amorphous InGaZnO4, O atom (bonded to 2 Ga and 2 Zn; to 1 Ga and 2 Zn without the defect; 2.97 Å from the defect) at interstitial H (charge -1; as H on metal; nearest metals Zn at 1.7 Å, Zn at 1.8 Å, Ga at 3.0 Å, Ga at 3.0 Å and Zn at 3.2 Å) by HSE06 on r2SCAN geometries (remark: such values missed their lab check; a learned potential made the glass; usually not the lowest form at this charge) → ¹⁷O quadrupole coupling C_Q (eQV_zz/h) -3.49 MHz
amorphous In-Ga-Zn oxide (In:Ga:Zn = 1:3:2), O atom (bonded to 2 Ga and 1 Zn at 1.85 to 1.94 Å) (the higher in coupling of 2 such), defect-free, quenched sample 1 by r2SCAN with semicore states (remark: such values missed their lab check; a learned potential made the glass) → ¹⁷O quadrupole coupling C_Q (eQV_zz/h) 5.89 MHz
amorphous Ga2O3, O atom (bonded to 4 Ga; to 3 Ga without the defect; 2.58 Å from the defect) at interstitial H (charge -1; as H on metal; nearest metals Ga at 1.6 Å, Ga at 2.5 Å, Ga at 2.6 Å, Ga at 2.8 Å and Ga at 3.7 Å) by LAK on r2SCAN geometries (remark: such values missed their lab check; a learned potential made the glass; usually not the lowest form at this charge; includes a lasting rearrangement of the glass) → ¹⁷O quadrupole coupling C_Q (eQV_zz/h) 2.32 MHz
amorphous In-Ga-Zn-O (In:Ga:Zn = 2:1:1), O atom (bonded to 1 In, 1 Ga and 1 Zn at 1.83 to 2.14 Å), defect-free, melt-quenched sample 5 by r²SCAN (remark: such values missed their lab check; a learned potential made the glass) → ¹⁷O quadrupole coupling C_Q (eQV_zz/h) 6.47 MHz, EFG tensor asymmetry 0.34
non-crystalline In-Ga oxide of metal composition In:Ga = 2:1, O atom (bonded to 1 In and 3 Ga; 3.79 Å from the defect) at an O vacancy (charge +2; the missing O was bonded to 3 In and 1 Ga; nearest metals Ga at 2.1 Å, In at 2.4 Å, In at 2.6 Å, Ga at 3.2 Å and In at 3.3 Å) by r²SCAN (remark: such values missed their lab check; a learned potential made the glass) → ¹⁷O quadrupole coupling C_Q (eQV_zz/h) -2.42 MHz, EFG tensor asymmetry 0.66
amorphous In-Ga-Zn oxide (In:Ga:Zn = 4:1:1), O atom (bonded to 2 In and 1 Ga; 2.48 Å from the defect) at an O vacancy holding one H (charge +1; as H on metal; the missing O was bonded to 2 In, 1 Ga and 1 Zn; nearest metals Ga at 2.0 Å, Zn at 2.2 Å, In at 2.4 Å, In at 2.6 Å and In at 2.8 Å) by LAK on r2SCAN geometries (remark: such values missed their lab check; a learned potential made the glass) → ¹⁷O quadrupole coupling C_Q (eQV_zz/h) 5.36 MHz
amorphous In-Ga-Zn oxide (In:Ga:Zn = 2:3:1), O atom (bonded to 2 Ga and 1 Zn at 1.83 to 2.00 Å), defect-free, quenched sample 1 by LAK on r2SCAN geometries (remark: such values missed their lab check; a learned potential made the glass) → ¹⁷O quadrupole coupling C_Q (eQV_zz/h) 4.03 MHz
amorphous In-Ga-Zn-O (In:Ga:Zn = 1:1:4), O atom (bonded to 1 In, 1 Ga and 1 Zn; 2.84 Å from the defect) at interstitial H (charge -1; as H on metal; nearest metals Ga at 1.5 Å, In at 2.3 Å, Zn at 2.5 Å, Zn at 2.5 Å and Zn at 3.1 Å) by HSE06 on r2SCAN geometries (remark: such values missed their lab check; a learned potential made the glass; usually not the lowest form at this charge; includes a lasting rearrangement of the glass) → ¹⁷O quadrupole coupling C_Q (eQV_zz/h) 3.39 MHz
non-crystalline Ga-Zn oxide of metal composition Ga:Zn = 1:1, O atom (bonded to 2 Ga and 2 Zn; 2.71 Å from the defect) at an O vacancy holding one H (charge +1; as H on metal; the missing O was bonded to 2 Ga and 1 Zn; nearest metals Zn at 1.9 Å, Ga at 2.1 Å, Ga at 2.2 Å, Ga at 3.2 Å and Zn at 3.2 Å) by r²SCAN (remark: such values missed their lab check; a learned potential made the glass) → ¹⁷O quadrupole coupling C_Q (eQV_zz/h) -2.36 MHz, EFG tensor asymmetry 0.83
amorphous In-Ga-Zn-O (In:Ga:Zn = 4:2:3), O atom (bonded to 2 In, 1 Ga and 1 Zn at 1.94 to 2.38 Å), defect-free, melt-quenched sample 4 by HSE06 on r2SCAN geometries (remark: such values missed their lab check; a learned potential made the glass) → ¹⁷O quadrupole coupling C_Q (eQV_zz/h) 3.28 MHz
amorphous In-Ga-Zn-O (In:Ga:Zn = 10:1:1), O atom (bonded to 3 In and 1 Ga; 2.86 Å from the defect) at an O vacancy (charge 0; the missing O was bonded to 4 In; nearest metals In at 1.7 Å, In at 2.3 Å, In at 2.6 Å, In at 2.7 Å and Ga at 3.4 Å) by r²SCAN (remark: such values missed their lab check; a learned potential made the glass; it may ionize in a larger cell) → ¹⁷O quadrupole coupling C_Q (eQV_zz/h) 1.10 MHz, EFG tensor asymmetry 0.82
amorphous In-Ga-Zn-O (In:Ga:Zn = 3:2:1), O atom (bonded to 3 In; 2.83 Å from the defect) at an O vacancy holding one H (charge +1; as H on metal; the missing O was bonded to 3 In and 1 Ga; nearest metals In at 1.9 Å, In at 2.2 Å, In at 2.6 Å, Ga at 2.7 Å and In at 3.8 Å) by LAK on r2SCAN geometries (remark: such values missed their lab check; a learned potential made the glass) → ¹⁷O quadrupole coupling C_Q (eQV_zz/h) 5.43 MHz
amorphous In-Ga-Zn-O (In:Ga:Zn = 2:2:1), O atom (bonded to 1 In, 1 Ga and 1 Zn at 1.84 to 2.14 Å), defect-free, melt-quenched sample 5 by LAK on r2SCAN geometries (remark: such values missed their lab check; a learned potential made the glass) → ¹⁷O quadrupole coupling C_Q (eQV_zz/h) 3.69 MHz
amorphous In-Ga-Zn-O (In:Ga:Zn = 3:1:2), O atom (bonded to 2 In, 1 Ga and 1 Zn; 3.45 Å from the defect) at interstitial H (charge -1; as H on metal; nearest metals Zn at 1.6 Å, Zn at 1.7 Å, Ga at 3.1 Å, In at 3.3 Å and In at 3.3 Å) by HSE06 on r2SCAN geometries (remark: such values missed their lab check; a learned potential made the glass; usually not the lowest form at this charge) → ¹⁷O quadrupole coupling C_Q (eQV_zz/h) 2.13 MHz
amorphous In-Ga-Zn-O (In:Ga:Zn = 3:1:1), O atom (bonded to 2 In and 2 Zn at 1.90 to 2.38 Å), defect-free, melt-quenched sample 1 by HSE06 on r2SCAN geometries (remark: such values missed their lab check; a learned potential made the glass) → ¹⁷O quadrupole coupling C_Q (eQV_zz/h) 2.45 MHz
amorphous In-Ga oxide (In:Ga = 1:1), O atom (bonded to 1 In and 2 Ga; 3.72 Å from the defect) at an O vacancy (charge +2; the missing O was bonded to 2 In and 1 Ga; nearest metals In at 2.1 Å, Ga at 2.5 Å, In at 2.6 Å, In at 3.2 Å and In at 3.3 Å) by LAK on r2SCAN geometries (remark: such values missed their lab check; a learned potential made the glass; includes a lasting rearrangement of the glass) → ¹⁷O quadrupole coupling C_Q (eQV_zz/h) 4.92 MHz
amorphous In-Ga-Zn-O (In:Ga:Zn = 2:1:3), O atom (bonded to 1 In, 1 Ga and 1 Zn at 1.84 to 2.14 Å), defect-free, melt-quenched sample 1 by HSE06 on r2SCAN geometries (remark: such values missed their lab check; a learned potential made the glass) → ¹⁷O quadrupole coupling C_Q (eQV_zz/h) 5.01 MHz
non-crystalline In-Zn oxide of metal composition In:Zn = 1:3, O atom (bonded to 2 In and 2 Zn; 2.71 Å from the defect) at an O vacancy holding two H (charge 0; as two H on metals; the missing O was bonded to 2 In and 2 Zn; nearest metals Zn at 1.9 Å, Zn at 2.3 Å, In at 2.4 Å, In at 2.6 Å and Zn at 2.7 Å) by LAK on r2SCAN geometries (remark: such values missed their lab check; a learned potential made the glass; includes a lasting rearrangement of the glass) → ¹⁷O quadrupole coupling C_Q (eQV_zz/h) -3.33 MHz
non-crystalline In-Zn oxide of metal composition In:Zn = 1:1, O atom (bonded to 1 In and 3 Zn at 1.95 to 2.36 Å), defect-free, melt-quenched sample 1 by HSE06 on r2SCAN geometries (remark: such values missed their lab check; a learned potential made the glass) → ¹⁷O quadrupole coupling C_Q (eQV_zz/h) -1.58 MHz
amorphous In-Ga-Zn-O (In:Ga:Zn = 2:1:2), O atom (bonded to 2 In, 1 Ga and 1 Zn; 3.16 Å from the defect) at an O vacancy (charge 0; the missing O was bonded to 1 In and 3 Zn; nearest metals Zn at 1.5 Å, Zn at 1.6 Å, In at 2.0 Å, Zn at 3.1 Å and Ga at 3.6 Å) by HSE06 on r2SCAN geometries (remark: such values missed their lab check; a learned potential made the glass) → ¹⁷O quadrupole coupling C_Q (eQV_zz/h) -1.98 MHz